{"formula": "amorphous InGaZnO4 (cooled at 270 K/ps)", "case": "In atom (bonded to 6 O at 2.05 to 2.25 Å), defect-free, quenched sample 8", "xc": "HSE06 on r2SCAN geometries", "remark": "such values missed their lab check, which had only other elements; a learned potential made the glass", "quadrupole coupling C_Q of ¹¹⁵In [MHz]": 227}